[rev-vdW-DF2 on r2SCAN+rVV10 geometries] amorphous SiBCN with 8% H (modelled as Si28B24N54C8H10), reaction B-C + CH3OH → B-OCH3 + H-C of one molecule with one B-C bond, at one 1.55 Å bond picked as typical, with the attacked B bonded to 2 N and 1 C, and the leaving C to 2 B and 2 Si at angles of 99°, 111° and 118° to the bond (remark: not checked against measurements; the glass is a bond-switching model; this glass's gap and easiest reactions may be those of defects): initial-state energy (molecule next to the bond) referenced to the free gas and the bare glass = -0.71 eV
[rev-vdW-DF2 on r2SCAN+rVV10 geometries] H-containing amorphous SiOCN (11 at.% H, simulated as Si40O40N18C10H14), reaction Si-N + H2S → Si-SH + H-N of one molecule with one Si-N bond, at one 1.74 Å bond picked as typical, with the attacked Si bonded to 2 O and 2 N, and the leaving N to 3 Si at angles of 107° and 124° to the bond (remark: not checked against measurements; the glass is a bond-switching model): initial-state energy (molecule next to the bond) referenced to the free gas and the bare glass = -0.61 eV